Calculated properties

Compound & Symmetry & Case & Method & Remark & Formation energy [eV] \\
\hline
trigonal BeZnTe2 & P3m1, no. 156 & neutral antisite tellurium on the zinc sublattice (Te_Zn), 36-atom host supercell, chemical potentials taken from the elemental phases & DFT (LDA) & doubtful: it includes the strain energy of another functional's geometry & 2.65 \\